Simulation summary

We ran r²SCAN on Ru solute at the Σ13 (510)/[001] symmetrical tilt grain boundary of bcc Mo (one solute atom per 0.76 nm²) (remark: this method missed its lab check) and found that its E_seg,min (from a bulk Mo substitutional site, negative if bound) is -0.91 eV.